First-principles data

[r2SCAN meta-GGA] Ba6Mo5O20(AsO4) (P-1), (001) slab (remark: on (001), nearest to O): dissociative adsorption barrier of gas-phase CH4 with the functional used in this calculation = 0.08 eV, activation energy for CH4* dissociation (this run's DFT functional) = 0.22 eV, CH4 dissociation TS energy (functional used in this trial) = 0.08 eV
[r2SCAN+rVV10] HgF2·H2O (P-1): magnetic moment = 0.00 μ_B/atom
[r2SCAN+rVV10] MoSi7Se8S7Cl (P1) (remark: the magnetic order is undecided): magnetic moment = 0.12 μ_B/atom
[a learned potential, on slabs that it relaxed and DFT didn't] Na2Zn11S12 (P-4m2): average surface energy of the equilibrium crystal shape from slabs relaxed with a machine-learned potential rather than DFT = 0.54 J m-2, Wulff area fraction of the main facet family from slabs relaxed with a machine-learning potential but not with DFT = 37 %, equilibrium morphology flatness from MLFF-optimised slabs without DFT re-optimisation = 1.98, equilibrium morphology elongation (slabs optimised with an ML potential, not with DFT) = 1, equilibrium morphology sphericity (slabs optimised by ML potential, not by DFT) = 0.85
[r2SCAN meta-GGA] Nb2WB2 (P4/mbm), (111) slab: surface energy γ = 3.54 J m-2
[r2SCAN meta-GGA] NiPb3 (Pnma): formation energy per atom = 0.12 eV/atom
[RPBE] Sc4Pt3Sn (P4/mmm): DFT-RPBE adsorption energy E_ads of N = -1.01 eV
[r2SCAN+rVV10] Tl7MoP8O16F16 (C2/m): calculated band-gap energy = 0.26 eV